First-principles data

According to r2SCAN+rVV10, the band of the Si-O stretch of OH bonded to Si (mixed with the antisymmetric Si-O stretch of OH bonded to Si; the higher in wavenumber of 2 such; 3 modes per cell) at the reacting site after the step O-H* + HfCl4 → O-HfCl3* + HCl on α-quartz SiO2(0001) with 9.7 geminal SiOH/nm² (1.4 nm² surface cell) (remark: such values missed their lab check in r2SCAN+rVV10; the product may have lower forms) has a harmonic wavenumber (intensity-weighted mean) of 958 cm-1 and a harmonic wavenumber with D in place of H of 961 cm-1.
According to GGA-PBEsol, the band of the C-C stretch of CH bonded to two C and Co (mixed with the bend of CH bonded to two C and Co; the higher in wavenumber of 2 such; 2 modes per cell) at the reacting site after the step CoCp(CO)2 → Co(C5H5)(CO)* + CO* on pristine Ru(0001) (1.0 nm² surface cell) (remark: such values missed their lab check in r2SCAN+rVV10; the product may have lower forms) has a harmonic wavenumber (intensity-weighted mean) of 1351 cm-1.
According to GGA-PBEsol, the band of the antisymmetric C-H stretch of CH3 bonded to N (the higher in wavenumber of 2 such; 3 modes per cell) at the reacting site after the step Ge-H* + Hf(NMe2)4 → Ge-Hf(NMe2)3* + HNMe2 on H-terminated Ge(111) (one H per surface Ge atom) (1.2 nm² surface cell) (remark: the product may have lower forms) has a harmonic wavenumber (intensity-weighted mean) of 3024 cm-1.
At the r²SCAN level, the (B_Ga–Mn_Ga) defect complex in gallium nitride (charge -1, C1 symmetry, local vibrational mode: the 3rd highest of 7, mostly of atoms other than the defect's B, in a phonon gap) (remark: its lab check passed, but had no case like this) shows a harmonic wavenumber of 513 cm-1.
At the rev-vdW-DF2 level, the band of the C-H stretch of CH3 bonded to Si (the lower in wavenumber of 2 such; one mode per cell) at the reacting site after the step SiMe3Cl → SiMe3* + Cl* on clean (0001) face of α-phase Al2O3 (1.4 nm² surface cell) (remark: such values missed their lab check in r2SCAN+rVV10; other bonds also changed, which the equation doesn't show; the product may have lower forms) shows a harmonic wavenumber of 2768 cm-1.
At the r2SCAN+rVV10 level, a gain peak (mostly the O-H stretch of hydrogen-bonded OH bonded to two Hf; the higher in wavenumber of 2 such) in the infrared difference spectrum (after less before, reacting groups only, field normal to the surface, 20 cm-1 line width) of the step O-H* + O-HfCl3* → (O)2HfCl2* + HCl (earlier: HfCl4 binds at O-H and loses Cl as HCl; one surface proton had also moved) on hydroxylated monoclinic HfO2(001) slab carrying 7.6 bridging OH groups per square nanometer (1.1 nm² surface cell) (remark: such values missed their lab check in r2SCAN+rVV10; the product may have lower forms) shows a harmonic wavenumber of 3356 cm-1.
According to PBEsol at r2SCAN's lattice, the (Ge_Zr–Si_Zr) defect complex in monoclinic zirconia (charge -2, C1 symmetry, local vibrational mode: the 3rd highest of 3, mainly a stretch of O-Si) (remark: its lab check passed, but had no case like this; the structure may be metastable in r2SCAN) has a harmonic wavenumber of 834 cm-1.
At the HSE06 at r2SCAN's lattice level, the (Al_Zn–V_Zn) defect complex in zinc oxide (charge -1, C1 symmetry, local vibrational mode: the highest of 7 found about its light atoms, mainly a stretch of O-Al) (remark: its lab check passed, but had no case like this; the defect has a further local mode, which wasn't calculated) shows a harmonic wavenumber of 813 cm-1.
According to r2SCAN+rVV10, the band of the Si-N stretch of NH2 bonded to Si (one mode per cell) at the reacting site after the step NH3(g) → NH2* + H* (at two bonded surface atoms (bare Si and bare Si)) on (110)-oriented silicon with hydrogen surface termination outside the reaction site (1.3 nm² surface cell) (remark: the product may have lower forms) has a harmonic wavenumber of 823 cm-1 and a harmonic wavenumber with D in place of H of 781 cm-1.
At the r²SCAN level, N on O's site next to N on O's site in bixbyite In2O3 in Ia-3 (charge +1, C2 symmetry, local vibrational mode: the only one, mainly a stretch of N-N) (remark: its lab check passed, but had no case like this) shows a harmonic wavenumber of 997 cm-1 and a harmonic wavenumber (¹⁵N in place of ¹⁴N at both of the defect's N) of 963 cm-1.
At the PBEsol at r2SCAN's lattice level, the (Al_La–Zr_La) defect complex in hexagonal lanthanum oxide (charge +1, C1 but nearly Cs symmetry, local vibrational mode: the 3rd highest of 4 found about its light atoms) (remark: its lab check passed, but had no case like this) shows a harmonic wavenumber of 623 cm-1.
At the GGA-PBEsol level, the band of the symmetric Mo-O stretch of O bonded to Mo (one mode per cell) at the reacting site after the step O-H* + MoO2Cl2 → O-MoO2Cl* + HCl on amorphous InGaZnO4 surface carrying 6.9 × 10¹⁴ OH/cm² (1.2 nm² surface cell) (remark: such values missed their lab check in r2SCAN+rVV10; one small patch, and a learned potential made the glass; the product may have lower forms) shows a harmonic wavenumber of 978 cm-1.
According to PBEsol at r2SCAN's lattice, the (N_O–V_Al) defect complex in rhombohedral lanthanum aluminate in R-3c (charge +1, C1 symmetry, local vibrational mode: the highest of 2, mainly a stretch of O-N) (remark: its lab check passed, but had no case like this) has a harmonic wavenumber of 1100 cm-1.
According to GGA-PBEsol, the (Cl_Se–N_Se) defect complex in 2H-tungsten diselenide in P6_3/mmc (2H polytype, at the measured lattice, charge 0, C3v symmetry, local vibrational mode: the 2nd highest of 3) has a harmonic wavenumber of 571 cm-1.
At the r²SCAN level, the (Ge_Al–N_i) defect complex in aluminum nitride (charge -2, Cs symmetry, local vibrational mode: the highest of 2, mostly of atoms other than the defect's N) shows a harmonic wavenumber of 1046 cm-1, a harmonic wavenumber (¹⁵N in place of ¹⁴N at the defect's N) of 1043 cm-1 and a harmonic wavenumber (¹⁵N in place of ¹⁴N at an N 2.38 Å from the defect's N) of 1021 cm-1.
At the PBEsol at r2SCAN's lattice level, the (Al_Y–O_i) defect complex in cubic yttrium oxide (charge +2, C1 symmetry, local vibrational mode: the highest of 3) (remark: its lab check passed, but had no case like this) shows a harmonic wavenumber of 870 cm-1.
According to HSE06 at r2SCAN's lattice, the (Cl_C–P_Si) defect complex in 4H-silicon carbide (4H polytype, charge 0, Cs symmetry, local vibrational mode: the 2nd highest of 3, mostly of atoms other than the defect's P, in a phonon gap) (remark: its lab check passed, but had no case like this) has a harmonic wavenumber of 676 cm-1.
At the GGA-PBEsol level, the band of the antisymmetric N-H stretch of weakly hydrogen-bonded NH2 bonded to Si (5 modes per cell) at the reacting site before the step N-MoF5* + NH3 → N-MoF4(NH2)* + HF (earlier: MoF6 binds at N-H and loses F as HF; one surface proton had also moved) on β-Si3N4(0001) with surface densities of 6.0 nm⁻² for NH2 and 6.0 nm⁻² for NH (1.5 nm² surface cell) (remark: such values missed their lab check in r2SCAN+rVV10) shows a harmonic wavenumber (intensity-weighted mean) of 3513 cm-1.
At the r²SCAN level, the O_P defect in gallium phosphide (charge +1, C3v symmetry, further mode above the host's phonon bands: the 2nd highest of 2, largest on a P with 4 Ga as neighbours) shows a harmonic wavenumber of 406 cm-1.
According to RPBE at r2SCAN's lattice, the (B_Mg–Na_Mg) defect complex in magnesium oxide (charge -1, Cs symmetry, local vibrational mode: the highest of 3) (remark: its lab check passed, but had no case like this) has a harmonic wavenumber of 796 cm-1.
According to r²SCAN, the (Ga_As–Li_i) defect complex in gallium arsenide (charge 0, Cs but nearly C3v symmetry, local vibrational mode: the 2nd highest of 4) (remark: a nearby empty level may soften the modes too much) has a harmonic wavenumber of 365 cm-1, a harmonic wavenumber (64-site cell, one k-point) of 356 cm-1 and a harmonic wavenumber (⁶Li in place of ⁷Li at the defect's Li) of 390 cm-1.
At the RPBE at r2SCAN's lattice level, the (O_P–Si_In) defect complex in indium phosphide (charge +2, Cs symmetry, local vibrational mode: the 3rd highest of 7 found about its light atoms) (remark: the defect has a further local mode, which wasn't calculated) shows a harmonic wavenumber (64-site cell, one k-point) of 394 cm-1.
At the rev-vdW-DF2 level, the band of the C-H stretch of CH bonded to two C and three W (one mode per cell) at the reacting site after the step RuCp2 → Ru(C5H5)* + C5H5* on bare W(110) (1.1 nm² cell) (remark: such values missed their lab check in r2SCAN+rVV10; the product may have lower forms) shows a harmonic wavenumber of 2828 cm-1.
At the r2SCAN+rVV10 level, the band of the wag of H bonded to Mo and Si (the higher in wavenumber of 2 such; one mode per cell) at the reacting site before the step SiH2Cl* → SiH2* + Cl* (earlier: SiH2Cl2 dissociates at its bond to Cl) on pristine Mo(110) (1.1 nm² surface cell) (remark: such values missed their lab check in r2SCAN+rVV10) shows a harmonic wavenumber of 566 cm-1 and a harmonic wavenumber with D in place of H of 405 cm-1.
At the r2SCAN+rVV10 level, a gain peak (mostly the antisymmetric deformation of CH3 bonded to Pt) in the infrared difference spectrum (after less before, reacting groups only, field normal to the surface, 20 cm-1 line width) of the step Pt(MeCp)Me3 → C9H15Pt* + H* (Pt(MeCp)Me3 dissociates at a C-H bond of the ring's methyl) on pristine Ir(111) (1.0 nm² surface cell) (remark: such values missed their lab check in r2SCAN+rVV10; the product may have lower forms) shows a harmonic wavenumber of 1441 cm-1.